Simulation summary

formula	symmetry	case	functional	remark	result
clean (111) surface of rhodium	-	C atom (in C2H6Al; bonded to 3 H and Al) of the adsorbed product of the step AlMe3 → AlMe2* + Me*, adsorption density 1.01 nm⁻²	r2SCAN+rVV10	the product may have lower forms	bond length C-H 1.09 Å; bond length C-Al 1.95 Å; height above the adsorbate-free surface's top heavy atom 3.8 Å
monoclinic hafnium(IV) oxide	-	Sc-on-Hf substitution complexed with a Sn-on-Hf substitution (Sc_{Hf}–Sn_{Hf}), charge 0, spin 1/2, about C1 symmetry, nucleus: Hf with 7 O at 2.04 to 2.23 Å, 2.23 Å from the atom with the most spin	hybrid DFT (HSE06)	-	net spin on the atom (in its Voronoi cell) -0.012 electrons; net p spin on the atom (in its PAW sphere) -0.001 electrons; net d spin on the atom (in its PAW sphere) -0.012 electrons
ordered Hf0.5Zr0.5O2	Pc, No. 7	Al-on-Zr substitution complexed with a Ti-on-Hf substitution (Al_{Zr}–Ti_{Hf}), polar orthorhombic phase, Hf and Zr in alternate (001) planes, charge 0, spin 1/2, about C1 symmetry, nucleus: Zr with 7 O at 2.03 to 2.46 Å, 2.46 Å from the atom with the most spin	r2SCAN on HSE06 geometries	a lower, rearranged state exists; the isotropic part is numerically unsure by about 3 MHz; the isotropic part lacks core polarization; in a test radical the isotropic part was over 25% off the all-electron value	isotropic ⁹¹Zr hyperfine coupling a 5.47 MHz
solid Au(CNtBu)(CF3) (CF3 has SMILES F[C-](F)F)	-	molecular crystal, space group P21/c, 8 formula units per primitive cell, an ordered model of a disordered crystal	r2SCAN-D4//rev-vdW-DF2	the same calculation in rev-vdW-DF2 missed its lab check on differences between like compounds; melting and decomposition are ignored; this method overstates metal-organics' vapor pressures, on average over tenfold; a very soft mode may overstate the entropy and pressure	log10 of the vapor pressure in Pa (25 °C) -3.0; log10 of the vapor pressure in Pa (75 °C) -0.4; log10 of the vapor pressure in Pa (125 °C) 1.5; log10 of the vapor pressure in Pa (175 °C) 3.0; sublimation temperature at a vapor pressure of 1 Torr 416 K
reactant complex of the gas-phase oxidative addition TaHCp2 + Si2H6 → TaH(SiH3)2Cp2	-	triplet spin state	r2SCAN-D4//ωB97X-D3(BJ)	not checked against measurements; strong spin-orbit coupling is left out	enthalpy at 298 K relative to the separated reactants -9.0 kJ/mol
NH2/NH-terminated β-Si3N4(10-10) (4.5/4.5 per nm²) after swapping 3.0 NH2 per nm² for Br	-	surface unit cell of 1.32 nm²	r2SCAN+rVV10	-	mean Bader charge (added Br bonded to 1 Si) -0.74 e; mean Br-Si bond length (added Br bonded to 1 Si) 2.273 Å
TiF4(g) + (4/3) NH3(g) = TiN(s) + (1/6) N2(g) + 4 HF(g)	-	-	RPBE//rev-vdW-DF2	this method missed its lab check, putting depositions too far uphill	electronic reaction energy 3.72 eV; reaction free energy with each gas at 1 bar (200 °C) 2.57 eV; reaction free energy with each gas at 1 bar (300 °C) 2.36 eV; reaction free energy with each gas at 1 bar (400 °C) 2.14 eV
bare Si(001)-2×1	-	band of the symmetric N-H stretch of NH2 bonded to Ge (one mode per cell) at the reacting site after the step NH3(g) → NH2* + H* (at neighbouring atoms of two dimers in one row (bare Ge and bare Ge)), 2.4 nm² supercell	r2SCAN+rVV10	the product may have lower forms	harmonic wavenumber 3452 cm-1; anharmonic wavenumber (Morse estimate) 3292 cm-1; harmonic wavenumber with D in place of H 2494 cm-1
the reaction CH3N(CH2)CH3* → CH3N(CH2)CH2* + H* on Al-terminated Ni2Al3(10-11)	-	-	harmonic transition-state theory on optB88-vdW//rev-vdW-DF2	the same calculation in rev-vdW-DF2 missed its lab check on barriers	log10 of the forward rate constant in s⁻¹ (200 °C) -0.6; log10 of the forward rate constant in s⁻¹ (300 °C) 1.8; log10 of the forward rate constant in s⁻¹ (400 °C) 3.4; log10 of the backward rate constant in s⁻¹ (300 °C, per site at unit coverages) -3.7
free-standing (101) slab of tetragonal (P42/nmc) Hf0.5Zr0.5O2 with 6 cation layers	-	indexed on a 3.6 × 3.6 × 5.2 Å cell, Hf and Zr in alternate planes, bare, doped with 1 Ta for Hf and 1 N for O per 45 Å² cell, dopants in the middle layers	LDA on r2SCAN+rVV10 geometries	not checked against measurements; the doped film is only metastable	solution energy (taking up monoclinic TaON and giving off monoclinic HfO2) 0.658 eV per Ta; magnitude of the change on doping in the vacuum-level step 0.00 eV
Ni_2 cluster on α-cristobalite SiO2(101) (2.4 OSiMe3/nm², 2.4 OH/nm²)	-	most favorable adsorption geometry found, cluster unreacted with the surface	rev-vdW-DF2	the same calculation in r2SCAN+rVV10 missed its lab check; may include a change of the surface itself; an atom lies within the surface; rests on an intact structure that is metastable against reacting with the surface	binding energy per atom against isolated adatoms (positive if bound) 0.16 eV; energy to detach one atom as an isolated adatom 0.32 eV
B-doped silica glass with B/Si = 4/15 (simulated as Si30B8O72)	-	one triplet O2 molecule, at one cell's bottleneck, in a ring of 8 Si, 2 B and 10 O atoms, centred 1.85 Å from the nearest atom of the undisturbed glass, closest contact O to O 2.44 Å	rev-vdW-DF2 on r2SCAN+rVV10 geometries	not checked against measurements; the glass is a bond-switching model; the search can miss sites where the gas takes an electron or reacts	barrier to permeation (highest point of the easiest path through the glass, relative to the free gas) 0.98 eV; barrier to diffusion (highest point of the easiest path through the glass, relative to the lowest site) 1.25 eV
cubic boron monoarsenide	F-43m, No. 216	Mn_{i} diffusion, path: the lowest for long-range travel, charge 0	hybrid DFT (HSE06)	not checked against measurements	lowest principal value of the saddle's elastic dipole less the ground state's orientation average (positive if it expands the crystal) -3.5 eV; middle principal value of the saddle's elastic dipole less the ground state's orientation average (positive if it expands the crystal) 2.9 eV; highest principal value of the saddle's elastic dipole less the ground state's orientation average (positive if it expands the crystal) 14.0 eV
SiC (carborundum)	P63mc, No. 186	substitutional O on the C site at the C-core vacancy-type Frank partial, 4H polytype, b = 1/4[0001], ξ along ⟨11-20⟩, faulted (0001) plane, lowest-energy core among those searched, 12.3 Å line length per defect	DFT (r2SCAN)	this method missed its lab check in Si	binding energy to the dislocation (positive if they attract, Fermi level 0.57 eV above the valence band) 1.68 eV; binding energy to the dislocation (positive if they attract, Fermi level 1.74 eV above the valence band) 3.33 eV
monoclinic zirconium(IV) oxide	-	Al-on-Zr substitution complexed with a Cl-on-O substitution (Al_{Zr}–Cl_{O}), charge -1, spin 1/2, on the O site with 3 Zr at a mean 2.09 Å, about C1 symmetry, nucleus: Zr with 7 O at 2.05 to 2.30 Å, 3.29 Å from the atom with the most spin	r2SCAN on HSE06 geometries	hardly checked against measurements for such a metal; the orbital term is left out, and may be large; the isotropic part lacks core polarization; in a test radical the isotropic part was over 25% off the all-electron value	axial ⁹¹Zr hyperfine coupling b (A∥ = a + 2b) -1.13 MHz
interfacial P at coincident Ru(0001)/TaN(0001) (WC type, N-terminated)	-	interfacial solute density of one atom per 1.01 nm², 16:13 surface cells in coincidence at 13.9°, TaN side strained by 2.2% and 2.2%	DFT (PBEsol)	the same calculation in r2SCAN missed its lab check; an idealized interface, with no sites tried inside the TaN; the fracture surfaces are metastable	Rice-Wang change in the work of separation per solute atom (negative if embrittling) (solute on the TaN fracture surface) -0.69 eV
amorphous Ga-Zn oxide (Ga:Zn = 5:1)	-	O atom (bonded to 3 Ga; 3.02 Å from the defect) at an O vacancy holding one H (charge -1; as H on metal; the missing O was bonded to 2 Ga and 1 Zn; nearest metals Ga at 1.6 Å, Ga at 1.6 Å, Zn at 2.3 Å, Ga at 2.9 Å and Ga at 3.1 Å)	DFT (r2SCAN)	such values missed their lab check; a learned potential made the glass; metals trap two of the electrons	quadrupole coupling C_Q of ¹⁷O 6.08 MHz; field-gradient asymmetry η 0.37
Al-vacancy defect near the interface of pseudomorphically strained Al0.5Ga0.5N on GaN(0001)	-	distance 1.6 Å into the Al0.5Ga0.5N from interface 1, Ga-face GaN(0001) against Al0.5Ga0.5N, site coordinated by 4 N	HISS	one site in one model; shallow levels aren't counted; the defect moves or rebonds away from this site; a broken-symmetry spin state	stable charge with the Fermi level at the VBM of GaN 4 e; stable charge with the Fermi level at the CBM of GaN -3 e
aqueous oxidation of the Si-Si bond of SiH2-SiH2 in the ring SiH2(SiH2)4 (a cluster model of amorphous silicon) by H2O2	-	extra explicit H2O: 3, etchant: 1 mol/L, reaction type: multistep oxidation	ωB97M-V/C-PCM//B3LYP-D4	this method missed its lab check	Gibbs energy barrier at 25 °C (largest rise from the reactants or any minimum reached first) 139.7 kJ/mol; log10 of the Eyring rate per bond in s⁻¹ (25 °C, 1 mol/L of etchant) -11.7
reaction NiCp(NO)* → Ni(Cp)* + NO* on Ni-terminated δ-Ni2Si(100) (axes b < a < c) precovered with 5.7 CH3 per nm²	-	1.05 nm² surface supercell	harmonic transition-state theory on r2SCAN+rVV10//rev-vdW-DF2	the same calculation in rev-vdW-DF2 missed its lab check on clean surfaces' barriers; the layer rearranges into a higher form than its reference, and a lower one may exist; DFT didn't follow the whole path; may be too fast, as any rise to the separated fragments isn't counted	log10 of the forward rate constant in s⁻¹ (200 °C) 4.8; log10 of the forward rate constant in s⁻¹ (300 °C) 6.3; log10 of the forward rate constant in s⁻¹ (400 °C) 7.4; log10 of the reaction probability per collision from the gas (300 °C, if the layer doesn't block it) 0.0
Al atom inserted into amorphous Hf2Si2O5N2	-	for q = +1, averaged over cells with only the lowest-energy site of each counted	DFT (r2SCAN)	a learned potential made the glass; charge or spin leaves the guest in some cells	Bader charge of Al 2.56 e; net spin moment 0.0 μB
amorphous ternary oxide containing gallium and zinc in a mole ratio of 1 to 1	-	hydroxyl's O at interstitial H (charge +1)	r2SCAN with half a core hole	such values missed their lab check; a learned potential made the glass; some sites include a lasting rearrangement of the glass	onset of the O K-edge absorption (where the cross-section reaches 0.25 Mb, with 1 eV broadening, calibrated to ZnO's measured peak, mean over 32 sites) 534.10 eV; onset of the O K-edge absorption (where the cross-section reaches 0.25 Mb, with 1 eV broadening, calibrated to ZnO's measured peak, lowest of 32 sites) 533.19 eV; onset of the O K-edge absorption (where the cross-section reaches 0.25 Mb, with 1 eV broadening, calibrated to ZnO's measured peak, highest of 32 sites) 534.73 eV; scatter (1σ) of the onset of the O K-edge absorption (over 32 sites) 0.33 eV; onset of the O K-edge absorption (where the cross-section reaches 0.25 Mb, with 1 eV broadening, calibrated to ZnO's measured peak, mean over the 6 sites where it's bonded to 2 Ga) 534.19 eV; onset of the O K-edge absorption (where the cross-section reaches 0.25 Mb, with 1 eV broadening, calibrated to ZnO's measured peak, mean over the 12 sites where it's bonded to 1 Ga and 1 Zn) 534.16 eV
zinc-blende Si0.5Ge0.5	F-43m, No. 216	Sn-on-Ge substitution complexed with a H interstitial defect (Sn_{Ge}–H_{i}), an ordered alloy, charge 0, spin 1/2, about C3v symmetry, nucleus: Si with 1 H at 1.56 Å, 3 Ge at 2.39 Å and 1 Sn at 2.85 Å, 2.85 Å from the atom with the most spin	PBEsol on HSE06 geometries	this charge is never the stable one; sensitive to the k-mesh	net spin on the atom (in its Voronoi cell) 0.039 electrons
parallel CdCl2-on-HfSe2 bilayer undergoing a sliding-induced stacking transition from AbC AbC to AbC BcA	-	sites labeled bottom to top, uppercase for anions and lowercase for cations, strained to the same lattice parameter	DFT (LDA)	not checked against measurements; the LDA lacks long-range dispersion	interlayer binding energy (in AbC AbC stacking) 8.95 meV/Å²